compound  space group  case  theory  calculated largest Eg near the Fermi energy [eV]  calculated electronic gap between occupied and empty levels [eV]  measured
SiGe5N8  Pm  Al substituting for Ge (site 5 of 5), 1 in 10  DFT-PBE  2.706  0.000  -
orthorhombic Sn3GeO8  Pmmm, orthorhombic  -  HSEsol  2.521  2.521  -
monoclinic GeSi2N4  P21/m, monoclinic  O-on-N substitution (O(N)) (site 3 of 4), substituted fraction x = 1/16  DFT-r2SCAN  2.057  0.790  -
triclinic SiGe  P1, triclinic  -  DFT-HSE06  1.185  1.185  Si0.5Ge0.5 (alloy, amorphous): optical gap 1.45 eV (film, hydrogenated a-Si,Ge:H, about 50 at.% Ge, glow discharge, Tauc plot)
aluminum chloride  -  2D form  DFT (LDA)  5.415  5.415  -
tetragonal Hf2N2O  I4/mmm, tetragonal  -  HSE06@PBE  3.157  3.157  -
tetragonal MgGaAlSe4  I-4, tetragonal  neutral Se antisite on the Mg site (Se(Mg)), supercell of 35 atoms  HSE06@PBE  2.163  2.163  -
tetragonal lead selenide  I4/mmm, tetragonal  at a (001) biaxial strain of +1%  DFT-PBEsol  0.279  0.279  unstrained PbSe (NaCl type, Fm-3m): band gap 0.26 eV (at L)